[r2SCAN] tetragonal yttrium iron rhodium germanide YFeRhGe₂ [I4̄m2, No. 119]: d ln M/d ln V = 0.70, inverse volume compressibility = 126 GPa
[r2SCAN] monoclinic intermetallic Y₃CoAl [C2/m, No. 12]: d ln M/d ln V = 2.99, inverse volume compressibility = 49.2 GPa
[r2SCAN] hexagonal niobium manganese silicide NbMnSi [P6̄2m, No. 189]: d ln M/d ln V = 1.76, inverse volume compressibility = 157 GPa
[r2SCAN] ScNiRhAu [Pmmm]: d ln M/d ln V = 1.26, inverse volume compressibility = 170 GPa
[r2SCAN] orthorhombic intermetallic WMo₂Fe [Cmmm, No. 65]: d ln M/d ln V = 1.06, inverse volume compressibility = 246 GPa
[r2SCAN] orthorhombic hafnium iron silicide HfFe₄Si₂ [Pnnm, No. 58]: d ln M/d ln V = 1.28, inverse volume compressibility = 164 GPa
[r2SCAN] monoclinic intermetallic Ni₅Cu₂Zn₂ [C2/m, No. 12]: d ln M/d ln V = 5.79, inverse volume compressibility = 181 GPa
[r2SCAN] tetragonal cobalt nickel gold nitride CoNi₂AuN [P4/mmm, No. 123]: d ln M/d ln V = 0.71, inverse volume compressibility = 213 GPa
[r2SCAN] orthorhombic Nb₂O(PO₄)₂ [Cmce, No. 64]: d ln M/d ln V = 0.50, inverse volume compressibility = 164 GPa
[r2SCAN+rVV10] monoclinic strontium lanthanum oxide SrLaO [C2/m, No. 12]: d ln M/d ln V = -0.30, inverse volume compressibility = 23.2 GPa
[r2SCAN] trigonal titanium tin oxide Ti₆Sn₂O [P3̄m1, No. 164]: d ln M/d ln V = 7.82, inverse volume compressibility = 131 GPa
[r2SCAN] hexagonal intermetallic CaY₅Al₃ [P6₃/mcm, No. 193]: d ln M/d ln V = 0.71, inverse volume compressibility = 52.6 GPa
[r2SCAN] tetragonal intermetallic Ni₅PdPt₄ [P4/mmm, No. 123]: d ln M/d ln V = 0.97, inverse volume compressibility = 222 GPa
[r2SCAN] monoclinic Sc₁₂C₅S [C2/m, No. 12]: d ln M/d ln V = 0.69, inverse volume compressibility = 81.7 GPa
[r2SCAN] Y4Co4Al [C2/m]: d ln M/d ln V = 1.93, inverse volume compressibility = 74.5 GPa
[r2SCAN] orthorhombic intermetallic NiPdPtAl [Pmmm, No. 47]: d ln M/d ln V = 0.85, inverse volume compressibility = 206 GPa
[r2SCAN] monoclinic intermetallic Sc₅Fe [C2/m, No. 12]: d ln M/d ln V = 1.72, inverse volume compressibility = 59.1 GPa
[r2SCAN] orthorhombic lanthanum niobium oxide La₂NbO₅ [Pnma, No. 62]: d ln M/d ln V = 0.07, inverse volume compressibility = 118 GPa
[r2SCAN] tetragonal intermetallic Fe₆CoIr [P4/mmm, No. 123]: d ln M/d ln V = 0.41, inverse volume compressibility = 210 GPa
[r2SCAN] hexagonal intermetallic Hf₃Fe₂Zn₃ [P6̄2m, No. 189]: d ln M/d ln V = 1.65, inverse volume compressibility = 117 GPa
[r2SCAN] Fe3Al2B2 [Cmmm]: d ln M/d ln V = 1.75, inverse volume compressibility = 169 GPa
[r2SCAN] orthorhombic europium magnesium germanide EuMg₃Ge₃ [Cmcm, No. 63]: d ln M/d ln V = 0.01, inverse volume compressibility = 53.4 GPa
[r2SCAN] TaFe4 [I4/m]: d ln M/d ln V = 0.98, inverse volume compressibility = 180 GPa
[r2SCAN] tetragonal intermetallic FeCo₄Ga₅ [P4/mmm, No. 123]: d ln M/d ln V = 2.62, inverse volume compressibility = 161 GPa
[r2SCAN+U] monoclinic Ba₂V(BO₃)₂ [C2/m, No. 12]: d ln M/d ln V = 0.05, inverse volume compressibility = 82.9 GPa
[r2SCAN] orthorhombic intermetallic Mn₃Pd₄Pt [Cmmm, No. 65]: d ln M/d ln V = 0.36, inverse volume compressibility = 156 GPa
[r2SCAN] orthorhombic intermetallic MnFeAl₁₂ [Amm2, No. 38]: d ln M/d ln V = 11.7, inverse volume compressibility = 104 GPa
[r2SCAN] tetragonal scandium cobalt nickel silicide Sc₂CoNi₃Si₄ [P4̄m2, No. 115]: d ln M/d ln V = 4.53, inverse volume compressibility = 157 GPa
[r2SCAN] monoclinic intermetallic Ni₅Al [C2/m, No. 12]: d ln M/d ln V = 1.44, inverse volume compressibility = 204 GPa
[r2SCAN] orthorhombic intermetallic Zr₂Mn₃Fe [Ama2, No. 40]: d ln M/d ln V = 1.44, inverse volume compressibility = 85.1 GPa
[r2SCAN] tetragonal intermetallic Fe₈Ni [I4/mmm, No. 139]: d ln M/d ln V = 0.49, inverse volume compressibility = 184 GPa
[r2SCAN] hexagonal yttrium cobalt boride YCo₃B₂ [P6/mmm, No. 191]: d ln M/d ln V = 3.08, inverse volume compressibility = 206 GPa